{"formula": "Mg3 Ni2 O6", "sg": "I4/mmm", "xc": "BEEF-vdW", "N(E) within ~0.4 eV of EF [states/eV per atom]": 0.287, "spin polarisation of the electronic states near the Fermi level [%]": 23.83, "largest local magnetic moment (spin contribution) [μ_B]": 0.589}
{"formula": "Cu1 Ir2 Sc3", "sg": "Cmmm", "case": "neutral vacant Sc site (14-fold site), 24-atom host supercell", "xc": "r2SCAN", "N(E) within ~0.4 eV of EF [states/eV per atom]": 0.476}
{"formula": "Al2 Nb1 V1", "sg": "P4/mmm", "xc": "LDA", "N(E) within ~0.4 eV of EF [states/eV per atom]": 0.657}
{"formula": "MoIrO6", "sg": "P4/mnc", "case": "Pt substituting for Ir, 1 in 4", "xc": "LDA", "N(E) within ~0.4 eV of EF [states/eV per atom]": 0.410}
{"formula": "Al3 Fe2 Si1", "sg": "Fd-3m", "case": "Au replacing Fe, 1 out of 8", "xc": "r2SCAN", "remark": "doubtful: the cells may be in different spin or electronic states, so their differences needn't come from the stated change", "N(E) within ~0.4 eV of EF [states/eV per atom]": 0.413, "total spin magnetic moment of the cell [μ_B]": 3.98}
{"formula": "Hf3 Se6 Te4 Zr2", "sg": "P3m1", "xc": "r2SCAN+D3(BJ)", "N(E) within ~0.4 eV of EF [states/eV per atom]": 0.201}
{"formula": "Ga1 Ti6 Zn1", "sg": "Pm-3", "xc": "HSE06", "N(E) within ~0.4 eV of EF [states/eV per atom]": 0.727}
{"formula": "B2 Ca1 La1 Ni6 Pt2", "sg": "P6/mmm", "case": "neutral Ca-on-Pt antisite, 36-atom host supercell", "xc": "PBEsol", "remark": "doubtful: the average over energy may be far from the value at the Fermi level itself, and can even change the other way", "N(E) within ~0.4 eV of EF [states/eV per atom]": 0.394}
{"formula": "Ge1 Hf3 Ru4", "sg": "Pmmm", "case": "Al replacing Ge, 1 out of 4", "xc": "PBEsol", "N(E) within ~0.4 eV of EF [states/eV per atom]": 0.212}
{"formula": "CrB-type ScSi", "sg": "Cmcm", "case": "Bi substituting for Sc, 12.5% Bi", "xc": "WC", "N(E) within ~0.4 eV of EF [states/eV per atom]": 0.524}
{"formula": "Au1 Ir1 Nb6", "sg": "Pm-3", "xc": "r2SCAN", "N(E) within ~0.4 eV of EF [states/eV per atom]": 0.870, "Voigt–Reuss–Hill shear modulus [GPa]": 91.18, "polycrystalline Young's modulus (Hill) [GPa]": 239.5, "C11 [GPa]": 400.5, "C12 [GPa]": 120.6, "C44 [GPa]": 67.99}
{"formula": "Ag7 Au2", "sg": "P-31m", "case": "Ni replacing Au, 25% Ni-doped", "xc": "r2SCAN+SOC", "N(E) within ~0.4 eV of EF [states/eV per atom]": 0.350}
{"formula": "Cu3 Si2 Sr1", "sg": "P6₃/mmc", "xc": "PBEsol", "N(E) within ~0.4 eV of EF [states/eV per atom]": 0.360, "Voigt–Reuss–Hill shear modulus [GPa]": 40.07, "polycrystalline Young's modulus (Hill) [GPa]": 104.7, "C11 [GPa]": 166.1, "C12 [GPa]": 107.9, "C13 [GPa]": 39.99}
{"formula": "Al1 Mg1 Zr2", "sg": "P4/mmm", "case": "neutral vacant Al site, 36-atom host supercell", "xc": "r2SCAN+SOC", "N(E) within ~0.4 eV of EF [states/eV per atom]": 0.823}
{"formula": "In1 La1 Mg1 Zn2", "sg": "I-4m2", "case": "Pb replacing In, 1 out of 5", "xc": "r2SCAN", "N(E) within ~0.4 eV of EF [states/eV per atom]": 0.459}
{"formula": "Ge2 Mn3 Sn1", "sg": "P6/mmm", "case": "Si replacing Ge, 1 out of 12", "xc": "PBEsol", "N(E) within ~0.4 eV of EF [states/eV per atom]": 0.625, "spin polarisation of the electronic states near the Fermi level [%]": -4.64, "total spin magnetic moment of the cell [μ_B]": 33.66, "largest local magnetic moment (spin contribution) [μ_B]": 2.000}
{"formula": "L12 TiPt₃", "case": "Lu replacing Ti, 1 out of 8", "xc": "PBEsol", "remark": "doubtful", "N(E) within ~0.4 eV of EF [states/eV per atom]": 0.538}
{"formula": "Al1 Co2 Si2", "sg": "P-3m1", "case": "Mg replacing Si, 25% Mg-doped", "xc": "r2SCAN", "N(E) within ~0.4 eV of EF [states/eV per atom]": 0.619}
{"formula": "Ni3 Ti1 Zn2", "sg": "P-3m1", "case": "Ag replacing Zn (site 1 of 3), 1 out of 12", "xc": "LDA", "N(E) within ~0.4 eV of EF [states/eV per atom]": 0.697}
{"formula": "Cu1 Se4 Ta4 Te4", "sg": "I-4m2", "case": "neutral interstitial B atom, 26-atom host supercell", "xc": "r2SCAN+D3(BJ)-ATM+SOC", "N(E) within ~0.4 eV of EF [states/eV per atom]": 0.359}
{"formula": "Sc4Os7Ge6", "sg": "Im-3m", "case": "neutral Sc vacancy, 34-atom cell", "xc": "r2SCAN", "N(E) within ~0.4 eV of EF [states/eV per atom]": 0.714}
{"formula": "N4 Sc1 Zr4", "sg": "I4/m", "case": "In replacing Sc, 1 out of 4", "xc": "r2SCAN", "N(E) within ~0.4 eV of EF [states/eV per atom]": 0.380}
{"formula": "Hf2 S4 Se1 Te3 V2", "case": "2D form", "xc": "rVV10", "N(E) within ~0.4 eV of EF [states/eV per atom]": 0.576, "spin polarisation of the electronic states near the Fermi level [%]": 69.92, "largest local magnetic moment (spin contribution) [μ_B]": 1.323}
{"formula": "Al1 Ba2 In4 Mg3", "sg": "P-4m2", "case": "Pb replacing In (site 3 of 3), 1 out of 16", "xc": "PBEsol", "N(E) within ~0.4 eV of EF [states/eV per atom]": 0.428}